Computed values

CHCCC(a) → CCC(a) + CH(a), θ-CuAl2(001), Al termination by optB88-vdW//rev-vdW-DF2 (remark: not checked against measurements; the surface itself rearranges) → reaction energy (each species adsorbed separately) -0.06 eV
Si-I, N–Sn complex (NSi–SnSi), charge +1, atom: N with 3 Si at 1.96 Å and 1 Sn at 2.41 Å, part of the defect by HSE06 ΔSCF on r2SCAN geometries (remark: such values missed their lab check; one k-point can split like atoms by about 0.3 eV) → core-level N 1s binding-energy shift (relative to N on Si's site at charge -1) 1.82 eV
F on O's site in amorphous InGaZnO4, at an O site originally bonded to Ga at 1.83 Å, Zn at 1.93 Å, Zn at 1.96 Å by HISS (remark: a learned potential made the glass; not checked against measurements; one site in one model; the ion has left its site, so it's more like an interstitial near a neutral vacancy) → transition level below conduction band (+1/-1) -0.53 eV
methylated a-SiO2 slab modeling SiOCH, bearing 2.8 Si-CH3 groups and 1.4 OH groups per nm², reaction O-H* + SiH2(NEt2)2 → O-SiH2(NEt2)* + HNEt2 (SiH2(NEt2)2 = bis(diethylamino)silane) at a full inhibitor layer of (dimethylamino)trimethylsilane (bound by SiMe3(NMe2) + H* → SiC3H9* + C2H7N; 0.7 per nm²), slab cell with a surface area of 1.45 nm² by optB88-vdW//r2SCAN+rVV10 (remark: not checked against measurements; a higher saddle may lie on the way; an unconfirmed saddle; one patch of a glass that a learned potential made; the slab may have a lower form) → transition-state energy (relative to the separated reactants) -0.10 eV, activation barrier (from the adsorbed state) 0.98 eV, shift of the transition-state energy by the inhibitor (inhibited less uninhibited surface, each at its best site) 0.78 eV
gas-phase reaction ZnMe(iBu) → ZnMe + iBu by CCSD(T)//PBE0-D3(BJ) (remark: the same calculation in ωB97M-V missed its lab check) → bond dissociation enthalpy at 298 K 309.0 kJ/mol
bare Mo(110), reaction Ru(tmm)(CO)3 → Ru(tmm)(CO)2* + CO* (Ru(tmm)(CO)3 = tricarbonyl(trimethylenemethane)ruthenium), 1.12 nm² cell by optB88-vdW//r2SCAN+rVV10 (remark: r2SCAN+rVV10 missed its lab check on barriers; a lower path may exist; the adsorbed molecule has a nearly broken bond) → activation barrier (from the adsorbed state) 0.37 eV
a single Mo adatom on monolayer h-BN by transition-state theory on HSE06//r2SCAN+rVV10 (remark: the same calculation in r2SCAN+rVV10 missed its lab check on barriers; the prefactor is assumed, and may be tenfold off; only a scale, as the barrier is under 3 kT) → rate per path of hopping in the easiest direction (25 °C) 5.7e+12 s⁻¹, rate per path of hopping in the easiest direction (100 °C) 7.3e+12 s⁻¹, rate per path of hopping in the easiest direction (250 °C) 1e+13 s⁻¹, rate per path of hopping in the easiest direction (400 °C) 1.4e+13 s⁻¹
sinoite (Si2N2O), Al diffusing interstitially, path: the lowest for long-range travel along one line, charge +1 by GGA-PBEsol (remark: not checked against measurements) → lowest principal value of the saddle's elastic dipole less the ground state's orientation average (positive if it expands the crystal) -6.2 eV, middle principal value of the saddle's elastic dipole less the ground state's orientation average (positive if it expands the crystal) -0.3 eV, highest principal value of the saddle's elastic dipole less the ground state's orientation average (positive if it expands the crystal) 4.5 eV